DFT results

Formula; Symmetry; System; Method; Remark; Result; experiment
wurtzite AlN; P63mc; Mg on Al's site next to S on N's site, charge +1, spin 1/2, about Cs symmetry, nucleus: S with 3 Al at 2.19 to 2.22 Å and 1 Mg at 2.35 Å, part of the defect, 3.16 Å from the atom with the most spin; PBEsol on HSE06 geometries; the isotropic part lacks core polarization; "isotropic ³³S hyperfine constant 5.94 MHz; b(³³S) [A∥ = a + 2b] 6.67 MHz"; -
aqueous conversion of [As(H2SiO4)(OH)2]⁻ (trigonal pyramidal, singlet, ligand bound by 1 O, protonated at O ×2) to [AsO(H3SiO4)(OH)]⁻ (trigonal pyramidal, singlet, ligand bound by 1 O, protonated at O ×3); -; "balanced by liquid water; ligand, in any protonation state: silicate"; LC-ωPBE-D3(BJ)/SMD//B3LYP-D4 with no outer waters; not checked against measurements; standard Gibbs energy change at 25 °C -0.4 kJ mol⁻¹; -
fluorinated (-111) surface of monoclinic HfO₂ with 18.3 F atoms per nm²; -; "surface Hf atom (bonded to 3 O and 4 F, and to F of the adsorbate; 2.1 Å below the adsorbate-free surface's top heavy atom) beside intact adsorbed BF3, coverage 0.76 per nm²"; r2SCAN ΔSCF on r2SCAN+rVV10 geometries; "its lab check passed, but had no case like this; the surface is metastable, as it has a lower form; its calibration, in a metal, may not carry over; a bond of the surface opens; less sure for a transition metal in a compound"; Hf 4f7/2 core-level binding energy (CLBE, from the surface's pre-adsorption vacuum level, aligned to one measured peak) 24.91 eV; -
Ir(MeCp)(chd) adsorbed on Ir(211) precovered with 5.5 H per nm²; -; 1.82 nm² cell, chd: 1,3-cyclohexadiene; optB88-vdW//rev-vdW-DF2; "the same calculation in rev-vdW-DF2 missed its lab check on clean surfaces; an adsorbate's ring lies on the surface, and has nearly left its metal"; adsorption energy E_ads (negative = bound) -3.42 eV; -
amorphous Ga-Zn oxide (Ga:Zn = 1:1); -; "Zn atom (bonded to 4 O; 3.31 Å from the defect) at interstitial H (charge -1; as H on metal; nearest metals Zn at 1.6 Å, Ga at 2.1 Å, Ga at 2.4 Å, Zn at 3.0 Å and Zn at 3.1 Å)"; HSE06 on r2SCAN geometries; "such values missed their lab check; a learned potential made the glass; usually not the lowest form at this charge"; ⁶⁷Zn quadrupolar coupling constant C_Q -16.0 MHz; -
amorphous 1:4:1 indium-gallium-zinc oxide; -; "O atom (bonded to 2 In and 2 Ga; 3.28 Å from the defect) at interstitial H (charge -1; as H on metal; nearest metals Ga at 1.6 Å, Zn at 2.7 Å, Ga at 3.1 Å, Ga at 3.2 Å and Zn at 3.3 Å)"; DFT-r2SCAN; "not checked against measurements; a learned potential made the glass; usually not the lowest form at this charge; without the cell's charged background, about 0.2 eV higher per unit of positive charge; with the core hole its sign may differ"; "initial-state O 1s core-level binding energy shift relative to the O average in the defect-free film 0.24 eV; initial-state chemical shift of the O 1s XPS binding energy from the same atom's defect-free value -0.02 eV"; -
Si₂H₆* → SiH₃SiH₂* + H* on the Si-terminated tetragonal MoSi₂(112) surface with 2.4 (CH₃)₃CN/nm² preadsorbed; -; 1.65 nm² cell; rev-vdW-DF2; this method missed its lab check on clean surfaces' barriers; "energy barrier for the surface reaction from the adsorbed initial state 0.77 eV; reverse barrier height, Eb,rev, from products at infinite separation on the surface 1.57 eV; ETS − E(gas-phase reactant) 0.43 eV"; -
free-standing (001) slab of polar orthorhombic (Pca21) Hf₀.₅Zr₀.₅O₂ with 4 cation layers; -; polar axis c, Hf and Zr in alternate planes, with 2 H2O taken up on each face per 26 Å² cell; r2SCAN+rVV10; "not checked against measurements; it may have no barrier to the lower form; only metastable"; "interlayer separation Δz between cation planes 1 and 2 (plane 1 at the positive polar surface) 2.589 Å; interlayer separation Δz between cation planes 2 and 3 (plane 1 at the positive polar surface) 2.538 Å; interlayer separation Δz between cation planes 3 and 4 (plane 1 at the positive polar surface) 2.693 Å"; -
gas-phase proton-transfer reaction B(CH₃)(OH)₂ + H₂O → B(OH)₃ + CH₄; -; -; ωB97X-D3(BJ); -; "entropy of the singlet transition state relative to the separated reactants at 298 K and 1 bar -150.6 J/(mol K); ΔE_ZPE (singlet TS minus separated reactants) -3.0 kJ mol⁻¹"; -
hydroxylated m-ZrO₂(001) at a bridging OH coverage of 7.5 nm⁻²; -; "Al atom (in CH3AlCl; bonded to C and Cl, and to 3 O of the surface) of the adsorbed product of the step O-H* + AlMe2Cl → O-AlMeCl* + CH4, coverage 0.93 per nm²"; r2SCAN+rVV10; the product may have lower forms; "r(Al-C) 1.96 Å; r(Al-Cl) 2.38 Å; minimum Al–O bond distance to the substrate 1.82 Å; longest adsorbate–surface Al–O bond 1.96 Å; vertical position with respect to the top non-H surface atom prior to adsorption 0.7 Å"; -
bare Co(0001); -; "surface Co atom (bonded to 9 Co, and to Cl of the adsorbate; 0.1 Å above the adsorbate-free surface's top heavy atom; one of 4 alike) beside intact adsorbed TaCl5, coverage 1.19 per nm²"; PBEsol ΔSCF on r2SCAN+rVV10 geometries; "its lab check passed, but had no case like this; its calibration, in a metal, may not carry over; about the mean of a spin-split line"; Co 2p3/2 binding energy (referenced to the Fermi level, calibrated to one measured line) 778.13 eV; -
Zr(NMe2)4 adsorbed on Si0.5Ge0.5(100)-(2×1), with one Cl on each dimer atom; -; coverage 0.82 per nm², intact; RPBE-D3//r2SCAN+rVV10; "not checked against measurements; the gap nearly closes, so it's sensitive to the cell and method; one random arrangement of the alloy; at best metastable, as a reacted form is lower in r2SCAN+rVV10"; adsorption energy (negative if bound) -0.58 eV; -
amorphous Si2N2O with 1.7 NH2, 3.4 OH and 3.4 NH per nm²; -; reaction NH2* + H2O → OH* + NH3 (surface group's replacement), 1.18 nm² cell; transition-state theory on RPBE//r2SCAN+rVV10; "not checked against measurements; its edge-sharing tetrahedra may be unusually reactive; one patch of a glass that a learned potential made"; "base-10 logarithm of the forward reaction rate (s⁻¹ per vacant site) for the gaseous reactant at 1 Torr and 100 °C -11.5; base-10 logarithm of the forward reaction rate (s⁻¹ per vacant site) for the gaseous reactant at 1 Torr and 200 °C -8.8; base-10 logarithm of the forward reaction rate (s⁻¹ per vacant site) for the gaseous reactant at 1 Torr and 300 °C -7.0; base-10 logarithm of the forward reaction rate (s⁻¹ per vacant site) for the gaseous reactant at 1 Torr and 400 °C -5.7; decadic logarithm of the unimolecular rate constant (s⁻¹) for reaction of the adsorbed complex at 100 °C -3.0; decadic logarithm of the unimolecular rate constant (s⁻¹) for reaction of the adsorbed complex at 200 °C 0.3"; -
(101)-oriented SiO₂ in the alpha-cristobalite phase with 4.9 surface Cl atoms per nm²; -; "etch step (*O)SiCl3 + HF(g) → *OH + SiCl3F(g) (HF breaking the last Si-O back bond; once the site has reacted with 2 HCl), 1.63 nm² cell"; transition-state theory on rev-vdW-DF2//r2SCAN+rVV10; r2SCAN+rVV10 missed its lab check on barriers; "base-10 logarithm of the reaction rate in s⁻¹ per unoccupied site, starting from the gaseous reactant at 1 Torr and 25 °C -7.0; base-10 logarithm of the reaction rate in s⁻¹ per unoccupied site, starting from the gaseous reactant at 1 Torr and 250 °C -3.1; base-10 logarithm of the reaction rate in s⁻¹ per unoccupied site, starting from the gaseous reactant at 1 Torr and 600 °C -0.9; decadic logarithm of the barrier-crossing rate constant in s⁻¹ from the adsorbed state at 25 °C -0.2; decadic logarithm of the barrier-crossing rate constant in s⁻¹ from the adsorbed state at 250 °C 5.2"; -
am-InGaZnO₄; -; "O atom (bonded to 2 In and 2 Zn; 2.99 Å from the defect) at an O vacancy with one H 4.1 Å away (charge -1; as H on metal; the missing O was bonded to 2 Ga and 1 Zn; the metals nearest to the vacant site are In at 2.0 Å, In at 2.1 Å, In at 2.4 Å, Ga at 2.8 Å and Ga at 3.5 Å)"; HSE06 on r2SCAN geometries; "such values missed their lab check; a learned potential made the glass; it may ionize in a larger cell; metals trap two of the electrons, and in HSE06 such forms are almost never as stable as charge +1"; electric quadrupole coupling constant C_Q of the O-17 nucleus -3.81 MHz; -
gas-phase oxidative addition Rh(hfac)(CO)2 + N2H4 → Rh(hfac)(NH2)2(CO)2; -; hfac: hexafluoroacetylacetonate; PW6B95-D3(BJ)//ωB97X-D3(BJ); "the same calculation in ωB97M-V missed its lab check on transition metals' reaction enthalpies; a species has a lower, rearranged form"; 298 K reaction enthalpy 34.7 kJ mol⁻¹; -
NiSi2; Fm-3m; Ga on Ni's site; RPBE on r2SCAN geometries; not checked against measurements; Ga impurity formation energy, referenced to bulk Ga and bulk Ni 3.16 eV; -
monoclinic gallium sesquioxide; -; Li_Ga-Al_Ga, charge -2, on the Ga site with 6 O at 1.94 to 2.07 Å; DFT-r2SCAN; such values missed their lab check, which had only other elements; "Ga 2p initial-state CLS (binding-energy scale, perfect-crystal reference) of one atom at a distance of 2.7 Å from the defect centre -0.88 eV; Ga 2p initial-state CLS (binding-energy scale, perfect-crystal reference) of one atom at a distance of 2.8 Å from the defect centre -0.90 eV; Ga 2p initial-state CLS (binding-energy scale, perfect-crystal reference) of one atom at a distance of 4.1 Å from the defect centre -0.57 eV; initial-state Ga 2p core-level binding-energy shift relative to the perfect crystal (single atom 4.5 Å from the defect center, lower value of the 2 inequivalent sites at that distance) -0.94 eV; initial-state Ga 2p core-level binding energy shift relative to the pristine crystal for an atom 4.5 Å from the defect center (higher value of 2 inequivalent site types at that distance) -0.51 eV"; -
O vacancy decorated with 2 H atoms near the amorphous HfO₂/amorphous InGaZnO₄ interface; -; 2.0 Å into the amorphous InGaZnO4 from interface 2; DFT-r2SCAN; "one site in one model; a nearby site is lower; a lower state of another sort isn't counted; a lower structure may be missing; the passivant doesn't stay bonded at the defect; not checked against measurements"; ΔE of the passivation reaction with H₂ molecules as reference, EF = midgap of a-InGaZnO₄ (ΔE < 0 exothermic) -2.65 eV; -
clean (001)-oriented C54 TiSi₂ surface; -; Ti atom (bonded to 4 N, and to 2 Si of the surface) of intact adsorbed Ti(NMe2)4, coverage 0.64 per nm²; r2SCAN ΔSCF on r2SCAN+rVV10 geometries; "its lab check passed, but had no case like this; the thin slab distorts; the surface is metastable, as it has a lower form; partly dissociated, with a bond stretched by over 18%; less sure for a transition metal in a compound"; "Ti 2p3/2 CLS relative to the substrate component 1.70 eV; initial-state component of the Ti 2p3/2 binding energy shift with respect to the substrate line 1.84 eV; Ti 2p3/2 XPS shift due to final-state effects, measured from the substrate's own peak -0.14 eV"; -
W(110) (clean); -; "band of the C-O stretch of CO bonded to Mo (the highest in wavenumber of 3 such; one mode per cell) at the reacting site after the step Mo(CO)6 → Mo(CO)5* + CO*, 1.1 nm² cell"; rev-vdW-DF2; "not checked against measurements; the product may have lower forms"; IR band intensity per simulation cell (electric field along the surface normal) 600 km/mol; -
oxygen transfer to the surface (CO₂* → CO* + O*) on tetragonal WSi₂(112) with Si termination and an initial O adatom density of 12.9 nm⁻²; -; 1.24 nm² cell; RPBE//rev-vdW-DF2; "not checked against measurements; the surface itself rearranges; the layer rearranges into a higher form than its reference, and a lower one may exist; may include a further rebuilding of the surface"; reaction energy for separately adsorbed reactants and products -0.50 eV; -
CH₃CH₂I* → CH₂CH₂I* + H* on Ru(0001) precovered with 2.9 tmm nm⁻²; -; 1.02 nm² cell, tmm: trimethylenemethane; rev-vdW-DF2; further bonds break past the saddle; "TS C···H distance (bond cleavage) 1.48 Å; absolute value of the transition-state imaginary frequency, frozen slab 1026 cm⁻¹; net adsorbate charge at the transition state from Bader analysis -0.16 e; zero-point vibrational energy correction to the forward reaction barrier -0.19 eV"; -
wet-etch cleavage of the Si-C bond of Si(OH)₃-CF₃ by F⁻ in water (cluster stand-in for an as-deposited or plasma-exposed low-k film); -; 3 further explicit waters, etchant at 1 mol/L, associative path; r2SCAN-D4/SMD//B3LYP-D4; "this method missed its lab check; the change with temperature is unreliable"; log10 of the per-bond transition state theory rate in s⁻¹ at 80 °C in 1 M etchant 2.8; -
cubic elemental rhodium; Fm-3m; cleavage through a sheet of Cd on Rh sites in the (111) plane, 4.0 Cd per nm² or 1 per 4 primitive cells of the plane, neutral cell, cut between atomic planes 2.19 Å apart; PBEsol on rescaled r2SCAN geometries; "the same calculation in r2SCAN missed its lab check; may be of another magnetic state"; "change in relaxed cleavage energy per cadmium atom (energy of segregation from the crystal to the cleaved surface, negative means embrittlement) -1.26 eV; relative change in relaxed work of separation with respect to the pure crystal -16.6 %"; -
orthorhombic zirconium disilicide; Cmcm; -; RPBE on r2SCAN geometries; -; ΔEf -0.63 eV/atom; formation enthalpy = -162 kJ/mol, or -0.559 eV/atom
amorphous Al2O3 on amorphous SiO2; -; "Si atom (bonded to 3 O at 1.60 to 1.62 Å and 1 Si at 2.37 Å; 1.3 Å from the defect's centre; 4.1 Å into the amorphous SiO2 from the interface) at an O vacancy (charge 0; 3.1 Å into the amorphous SiO2 from the interface) in a stack"; PBEsol ΔSCF on HSE06 geometries; "atoms' shifts narrowly missed their lab check; one small model of the interface; the frozen core made Si's shifts 12% too large in test molecules"; "Si 2p BE shift vs. the same atom without the defect -0.53 eV; ΔEB^initial(Si 2p) vs. the same atom without the defect -0.09 eV; final-state term of ΔEB(Si 2p) relative to the same atom in the defect-free model -0.44 eV"; -
amorphous Hf₀.₅Zr₀.₅O₂/amorphous SiO₂ heterostructure; -; "O atom (bonded to 3 Zr at 2.00 to 2.22 Å; 2.2 Å from the defect's centre; 5.2 Å into the amorphous Hf0.5Zr0.5O2 from the interface) at an O vacancy (charge -2; 5.6 Å into the amorphous Hf0.5Zr0.5O2 from the interface) in a stack"; r2SCAN ΔSCF on HSE06 geometries; "atoms' shifts narrowly missed their lab check; one small model of the interface; includes a wider rearrangement of the stack"; O 1s BE shift vs. the same atom without the defect -0.52 eV; -
cubic carbon; Fd-3m; C vacancy at the 30° Shockley partial, Burgers vector 1/6⟨112⟩, line along ⟨110⟩, glide plane (111), core structure: glide set, with its core atoms paired along the line, one defect per 10.1 Å of line; DFT-r2SCAN; this method missed its lab check in Si; "binding energy to the dislocation in charge state -1 (positive = attractive) 2.23 eV; binding energy to the dislocation in charge state +1 (positive = attractive) 2.41 eV; binding energy to the dislocation in charge state 0 (positive = attractive) 2.40 eV; binding energy to the dislocation in charge state -2 (positive = attractive) 2.91 eV"; -
a bilayer of SnSSe (Se-Sn-S from the bottom) on ZrSe2 in AbC BaC stacking; -; sites lettered from the bottom, anions in capitals, strained to a common lattice; DFT (LDA); "not checked against measurements; rough, as the gap is nearly or fully closed"; "relative stacking energy (AbC AcB set to zero) 30.05 meV per unit cell; interlayer distance between facing atomic planes 2.972 Å; electrostatic potential step Δφ across the slab (vacuum above minus below) -350.8 mV; interlayer shear mode (SM) frequency for rigid layers 11.3 cm⁻¹; rigid-layer breathing mode frequency 32.3 cm⁻¹"; -
Ti5Si3; P63/mcm; N migration by the interstitial mechanism; PBEsol on rescaled r2SCAN geometries; not checked against measurements; "classical energy barrier to three-dimensional migration (no ZPE) 4.42 eV; 3D diffusion barrier with r2SCAN zero-point correction 4.40 eV"; -
orthorhombic hafnium disilicide; Cmcm; free-standing 1.89 nm thick (110) film, 32 atomic layers, both faces Si-terminated and cut 0.38 Å above the next Si layer, 300 K, current along [1-10]; PBEsol + non-self-consistent spin-orbit coupling on rescaled r2SCAN geometries; not checked against measurements; "ballistic-limit G/W (chemical potential shift Δμ = -0.2 eV) 3.58 G₀/nm; ballistic-limit G/W (chemical potential shift Δμ = -0.1 eV) 3.93 G₀/nm; ballistic-limit G/W (chemical potential shift Δμ = +0.1 eV) 3.88 G₀/nm; ballistic-limit G/W (chemical potential shift Δμ = +0.2 eV) 3.66 G₀/nm"; -